compound & space group & system & functional & remark & result \\
\hline
adsorbate-free Ru(0001) & - & Hf atom (bonded to 4 N, and to 2 Ru of the surface) of intact adsorbed Hf(NEt2)4, surface coverage 0.63 nm⁻² & RPBE ΔSCF on r2SCAN+rVV10 geometries & not checked against measurements; less sure for a transition metal in a compound & core-level Hf 4f7/2 binding-energy shift (relative to Hf bonded to 4 N in gaseous Hf(NEt2)4, after adding the adsorbate-free surface's work function) 0.20 eV \\
bare wurtzite ZnO(10-10) & - & ordered monolayer of the carboxylic acid C13H26O2 (R-COOH → RCOO* + H*, R = dodecyl, H* on a surface anion), 3.98 molecules per nm², 2 per cell & BEEF-vdW on rev-vdW-DF2 geometries & not checked against measurements & ΔE_rxn per molecule (vs uncoated surface + gas, negative if favourable) -2.67 eV \\
anatase TiO2 & I4_1/amd & chromium-for-titanium substitution, charge +2, spin 1, about Cs symmetry, nucleus: O with 1 Cr at 1.87 Å and 2 Ti at 2.00 to 2.01 Å, 1.87 Å from the atom with the most spin, mean of 2 alike & PBEsol on HSE06 geometries & a lower, rearranged state exists; the ground state is unsure; not a gapped ground state in this method & ¹⁷O isotropic hyperfine coupling constant -3.28 MHz; anisotropic ¹⁷O hyperfine coupling constant b (A∥ = a + 2b) -6.88 MHz; nuclear quadrupole coupling constant of ¹⁷O -2.89 MHz; N↑ − N↓ in the atom's Voronoi cell 0.118 electrons \\
amorphous Ga2O3 & - & Ga atom (with a share of the trapped electrons; neighbours O at 1.80, 1.83, 1.85 and 1.88 Å; nearest metal Ga at 2.90 Å; 2.29 Å from the defect) at an O vacancy (charge 0; the missing O was bonded to 4 Ga; nearest metals Ga at 2.0 Å, Ga at 2.1 Å, Ga at 2.3 Å, Ga at 2.3 Å and Ga at 3.1 Å) & HSE06 on r2SCAN geometries & such values missed their lab check; a learned potential made the glass & ⁷¹Ga C_Q 14.8 MHz; ηQ 0.77 \\
amorphous In-Ga oxide (In:Ga = 2:1) & - & O atom (bonded to 2 In and 1 Ga at 1.88 to 2.12 Å), defect-free, quenched sample 4 & HSE06 on r2SCAN geometries & such values missed their lab check; a learned potential made the glass & ¹⁷O QCC (C_Q) 3.81 MHz \\
GaP & - & pair made of a phosphorus-site vacancy and a magnesium-for-gallium substitution, charge -1, spin 1/2, about Cs symmetry, nucleus: Ga with 3 P at 2.38 to 2.41 Å, with the most spin & PBEsol on HSE06 geometries & the isotropic part lacks core polarization & A_iso(⁶⁹Ga) 1606 MHz; Ga-69 dipolar hyperfine constant A_dip (A∥ = A_iso + 2A_dip) 59.5 MHz \\
clean Ge(100)-p(2×2) with buckled dimers & - & one impact of a neutral 25 eV Ar atom, perpendicular incidence, path 1.00 Å from one Ge lying 1.6 Å below the top and 1.57 Å from a second Ge lying 3.0 Å below the top, slab temperature 0 K, depths referenced to the highest host atom, positive downward & r2SCAN molecular dynamics & one trajectory, not a mean & total kinetic energy of the slab atoms after 41.8 fs 7.00 eV; total kinetic energy of the slab atoms after 82.2 fs 8.44 eV; total kinetic energy of the slab atoms after 165.6 fs 5.58 eV; total kinetic energy of the slab atoms after 228.6 fs 4.77 eV; total kinetic energy of the slab atoms after 300.6 fs 6.00 eV; total kinetic energy of the slab atoms after 342.6 fs 6.72 eV \\
antipolar orthorhombic (Pbca) HfO2 with Mg on 3.12% of the cation sites and W on 3.12% of the cation sites & - & stress-free, one quasi-random Hf30MgWO64 cell & r2SCAN+rVV10 & not checked against measurements & calculated energy gap (counting any defect levels) 2.85 eV \\
gallium-doped ZrO2 in the polar Pca2_1 phase, Ga on 12.5% of cation sites with compensating V_O on 3.12% of O sites & - & (111) film, +2% biaxial strain, Zr28Ga4O62 SQS cell, homogeneous polarization switching via the tetragonal phase & HSE06 on r2SCAN+rVV10 geometries & not checked against measurements; the polar phase is strongly distorted; the tetragonal structure is distorted; the reversed state isn't stable & energy barrier to the tetragonal phase 3.6 meV per formula unit \\
GaN & - & pair made of a gallium-site vacancy and a fluorine-for-nitrogen substitution, ground-state configuration in each charge state & r2SCAN & not checked against measurements & relaxation volume in charge state -1 with the Fermi level at the valence band maximum 4.1 Å3; trace of the relaxation volume tensor for q = -1, EF at the CBM -1.7 Å3; biaxial strain coefficient of the formation energy ((001) plane, tensile strain positive) in charge state -1, Fermi energy at the valence-band maximum -60 meV/%; strain derivative of the defect formation energy for uniaxial stress along [100] (tensile strain positive), charge state -1, EF at the VBM, minimum over defect orientations -21 meV/%; maximum strain derivative of the defect formation energy over orientations, uniaxial tension along [100], charge state -1, Fermi level at the VBM -20 meV/% \\
MoSi2 & I4/mmm & vacancy-mediated migration of indium, substituting for Si, as a complex with a vacant Si site & RPBE on r2SCAN geometries & not checked against measurements; may not be converged with the cell's size & impurity–vacancy binding energy (positive if attractive) 0.26 eV \\
gaseous La(OH)(OEt)2 & - & name: diethoxo(hydroxo)lanthanum & binary-encounter-Bethe (BEB) theory on G0W0 levels//ωB97X-D3(BJ) & not checked against measurements & total electron impact ionisation cross-section at 70 eV 24.2 Å²; total electron impact ionisation cross-section at 100 eV 23.8 Å²; total electron impact ionisation cross-section at 200 eV 19.2 Å²; total electron impact ionisation cross-section at 500 eV 11.4 Å²; total electron impact ionisation cross-section at 1000 eV 6.94 Å² \\
C-type Y2O3 & - & pair made of hydrogen at an interstitial site and a hafnium-for-yttrium substitution, charge -1, spin 1/2, on the Y site with 6 O at a mean 2.28 Å, about C1 symmetry, nucleus: Y with 6 O at 2.23 to 2.45 Å, with the most spin & r2SCAN on HSE06 geometries & - & N↑ − N↓ in the atom's Voronoi cell 0.164 electrons \\
α-Al2O3 & R-3c & interstitial Mo, charge +1, spin 1/2, about Ci symmetry, nucleus: Al with 6 O at 1.80 to 2.17 Å and 1 Mo at 2.26 Å, 2.26 Å from the atom with the most spin, mean of 2 alike & r2SCAN on HSE06 geometries & the isotropic part lacks core polarization & isotropic hyperfine parameter a for ²⁷Al -28.8 MHz; axial part b of the aluminum-27 hyperfine interaction (A∥ = A_iso + 2b) 0.54 MHz \\
AlV2C & P6_3/mmc & indium-for-vanadium substitution & r2SCAN & - & In site moment, m(In) 0 Bohr magnetons; defect relaxation volume 9.7 Å3; nearest In–C separation 2.33 angstrom; nearest In–Al separation 2.66 angstrom; nearest In–V separation 2.91 angstrom \\
V_O near the orthorhombic Hf0.5Zr0.5O2(100)/amorphous Al2O3 interface & - & a-Al2O3 side, 0.1 Å from interface 2, local coordination 2 Al + 1 Hf + 1 Zr & r2SCAN & one site in one model; shallow levels aren't counted; a lower structure may be missing & stable charge q for EF at the VBM of orthorhombic Hf0.5Zr0.5O2 2 e; favored charge state at EF = EC of orthorhombic Hf0.5Zr0.5O2 -1 e \\